DFT results

Compound; Symmetry; Case; Functional; Remark; Result
Rh2Si; Pnma, #62; (111) surface, outer planes as cut: Rh/Rh/Rh/Rh at depths of 0.0/0.2/0.4/0.5 Å, axes: 5.5 × 3.9 × 7.4 Å; optB88-vdW//rev-vdW-DF2; not checked against measurements; work function 4.88 eV
SiON wet-etch step in which OH⁻ cleaves the Si-O bond of the model cluster SiF3-OSi(NH2)3 in water; -; explicit solvation by 3 further H2O, 1 mol dm⁻³ etchant, by an associative mechanism; LC-ωPBE-D3(BJ)/SMD//B3LYP-D4; "this method missed its lab check; the change with temperature is unreliable"; log10 of the Eyring rate per bond in s⁻¹ (80 °C, 1 mol/L of etchant) 4.6
gas-phase reaction MoOBr → MoBr + O; -; -; a collision-limit estimate on r2SCAN-D4//PBE0-D3(BJ) with Lindemann falloff; not checked against measurements; log10 of an upper bound on the rate constant in s⁻¹ (300 °C, in 100 Pa of N2) -44.9
CH3C(CH3)NCCHN adsorbed on Al/Co-terminated CoAl(110); -; -; rev-vdW-DF2; -; "net Bader charge on the adsorbate -1.79 e; work function change on adsorption (one adsorbate per 0.91 nm²) -1.22 eV; highest harmonic wavenumber of the adsorbate 3043 cm-1"
Fe–Cd pair (neutral atoms, isolated); -; spin-polarized (unrestricted), lowest state found; scalar-relativistic MP2; "less sure, as one determinant describes the pair poorly; unlike r2SCAN's"; net number of unpaired spins (1.3 Å apart) 0.00
cubic diamond (carbon); -; point defect Rh_C; G0W0@r2SCAN + r2SCAN relaxation energies; "less sure for a partly filled d or f shell; the host's gap may be too narrow; not converged with the cell's size; not checked against measurements"; "transition level above valence band (+1/0) 3.21 eV; transition level above valence band (0/-1) 4.67 eV"
amorphous InGaZnO4 of low density (4.75 g/cm³); -; 24 In atoms, defect-free, quenched sample 4; DFT (r2SCAN); "such values missed their lab check, which had only other elements; a learned potential made the glass"; "mean size of the quadrupole coupling C_Q of ¹¹⁵In (over all) 231 MHz; mean size of the quadrupole coupling C_Q of ¹¹⁵In (over the 4 bonded to 4 O) 258 MHz; mean size of the quadrupole coupling C_Q of ¹¹⁵In (over the 19 bonded to 5 O) 230 MHz"
the reaction B2* → 2 B* on Al-terminated γ-TiAl(110); -; -; r2SCAN+rVV10//rev-vdW-DF2; "the same calculation in rev-vdW-DF2 missed its lab check; the saddle has no imaginary mode on a rigid slab; the barrier may be too low, as DFT didn't follow the whole path; the slab's lower magnetic state isn't used"; activation barrier from the adsorbed reactant 1.60 eV